r2SCAN+SOC predicts that the (10-11) facet of hexagonal hafnium diboride (14.9 Å thin film) has an average DOS within approximately ±0.2 eV of the Fermi level of 0.169 states/eV per atom.